Calculated properties

Within RPBE//rev-vdW-DF2, the step CHCC* → CH* + C2* on the (001) surface of η2-CuAl (b < c < a) with Al/Cu termination (remark: not checked against measurements) is found to have a reaction energy (each species adsorbed separately) of 0.58 eV.
Within rev-vdW-DF2, the reaction ZrHCp2Cl* + H* → ZrCp2Cl* + H2* on Al-terminated D023-ZrAl3(110) (remark: this method puts whole depositions too far uphill) is found to have a reaction energy (each species adsorbed separately) of 0.71 eV.
Within RPBE//rev-vdW-DF2, dissociation of adsorbed Rh(CH3C(O)CHC(CH2)O) into Rh* and CH3C(O)CHC(CH2)O* on Rh(100) (remark: this method puts whole depositions too far uphill) is found to have a reaction energy (each species adsorbed separately) of 0.17 eV.
Within RPBE//r2SCAN+rVV10, the reaction SiH4(g) → SiH3* + H* (dissociative adsorption) at two atoms of one trimer (bare As and bare As) on clean GaAs(111)B-2×2 (1.66 nm² cell) (remark: not checked against measurements; other bonds change too) is found to have a reaction energy (from the separated reactants to the product) of 1.61 eV.
Within optB88-vdW//rev-vdW-DF2, the formation of Mo(HI)NI* from Mo(NH)I2* on the Mo/N-terminated (001) surface of β-Mo2N (remark: this method puts whole depositions too far uphill; the program warned about an electronic state) is found to have a reaction energy (each species adsorbed separately) of 2.43 eV.
Within optB88-vdW//rev-vdW-DF2, the step in which adsorbed Al(CH3)2 and adsorbed NiCl2 react to give adsorbed Al(CH3)2Cl and adsorbed NiCl on Al-terminated NiAl(100) (remark: this method puts whole depositions too far uphill) is found to have a reaction energy (each species adsorbed separately) of -0.03 eV.
Within optB88-vdW//rev-vdW-DF2, adsorbed CH3CHCHC → adsorbed CH3CCHC + adsorbed H on θ-CuAl2(101) with Al/Cu termination (remark: not checked against measurements) is found to have a reaction energy (each species adsorbed separately) of 0.02 eV.
Within r2SCAN+rVV10, the etch step (*Si)2CF2 + HF(g) → (*Si)CHF2 + *SiF (HF breaking the C-Si back bond; once the site has reacted with 1 F2; C in place of the reacting Si atom) on Si(100)-(2×1), with one F on each dimer atom (1.18 nm² cell) (remark: not checked against measurements) is found to have a reaction energy (from the separated reactants to the product, at the best site found) of -1.36 eV.
The reaction WF6 → WF5* + F* (dissociative adsorption) on bare Co(0001) (0.84 nm² cell) was studied in rev-vdW-DF2//r2SCAN+rVV10 (remark: not checked against measurements), where its reaction energy (from the separated reactants to the product) equals -0.34 eV and its reaction energy (from the separated reactants to the product, at the best site found) equals -0.52 eV.
The reaction Zn-O + H2 → Zn-H + H-O of one molecule with one Zn-O bond in amorphous phase of InGaZnO4 (lowest of all such bonds tested) was studied in r2SCAN on r2SCAN+rVV10 geometries (remark: the same calculation in r2SCAN+rVV10 missed its lab check on reaction energies; a learned potential made the glass; the search is unsure in glasses with a metal; reducing the cations instead may be far more favourable; includes a lasting rearrangement of the glass), where its reaction energy (from the free gas and the empty glass, negative if favourable) equals -0.20 eV.
N2(ads) → 2 N(ads) on Ir(211) covered with 9.1 NH nm⁻² (slab area 1.09 × 10⁻¹⁴ cm² per cell) was studied in optB88-vdW//rev-vdW-DF2 (remark: not checked against measurements; the layer rearranges into a higher form than its reference, and a lower one may exist), where its reaction energy (each species adsorbed separately) equals 1.68 eV.
Within RPBE//r2SCAN+rVV10, the ligand transfer F* + AlCl(CH3)2 → Cl* + AlF(CH3)2, which hands Cl to a top Zr atom (originally bonded to 5 F and 3 O; already with 2 Cl in place of as many F) on fluorinated m-ZrO2(-111) with 18.0 F/nm² (periodic surface cell, 1.33 nm² in area) (remark: not checked against measurements; the ligand ends on another atom; the starting surface has a lower form; the surface is metastable, as it has a lower form) is found to have a reaction energy (from the separated reactants to the separated products) of 0.26 eV and a desorption energy of the gaseous product of -0.12 eV.
Within RPBE//r2SCAN+rVV10, the reaction H* + H* → H2(g) (recombinative desorption) at two top atoms that face each other across a trough (Ge-H and Sn-H) on H/Ge(110) (slab model with a 1.36 nm² lateral cell) (remark: not checked against measurements) is found to have a reaction energy (to the separated products) of 0.75 eV, a reaction energy (to the adsorbed products, before desorption) of 0.78 eV and a desorption energy of the gaseous product of -0.03 eV.
H atom transfer from adsorbed N(CH3)2 to the Si-terminated Mo5Si3(110) surface, leaving CH3NCH2* was studied in RPBE//rev-vdW-DF2 (remark: not checked against measurements), where its reaction energy (each species adsorbed separately) equals -0.11 eV.
Within RPBE//rev-vdW-DF2, the reaction H2* + Cl* → HCl* + H* on Ni-terminated δ-Ni2Si(100) (axes b < a < c) precovered with 5.7 Cl per nm² (slab area 1.05 × 10⁻¹⁴ cm² per cell) (remark: not checked against measurements; an adsorbed state may be short-lived) is found to have a reaction energy (each species adsorbed separately) of 0.30 eV.
Within rev-vdW-DF2, the surface reaction CCHCHCC_ads → CHCHC_ads + C2_ads at the Si/Ti-terminated (0001) surface of Ti5Si3 (remark: not checked against measurements; the program warned about an electronic state; an adsorbed atom has sunk below the surface) is found to have a reaction energy (each species adsorbed separately) of -2.31 eV.